When a film, in (10-11) orientation, of W3Te4 (~14 Å thick) is calculated with PBEsol, the work function is 4.79 eV.
When the (010) surface of CdGa4Bi4S [R3m] (6.6 Å film) is calculated with r2SCAN, the surface energy is 0.38 J/m².